DFT results

Formula; System; Method; Remark; Initial-state As 3d binding-energy shift from the perfect crystal (one atom 1.2 Å from the defect's centre) [eV]; Initial-state As 3d binding-energy shift from the perfect crystal (mean over 3 atoms 3.2 Å from the defect's centre) [eV]; Initial-state As 3d binding-energy shift from the perfect crystal (mean over 3 atoms 5.0 Å from the defect's centre) [eV]
GaAs; As-Ga pair (As_Ga–Ga_As), charge 0; r2SCAN meta-GGA; "such values missed their lab check; one k-point can split like atoms by about 0.3 eV"; 1.54; 0.64; -0.16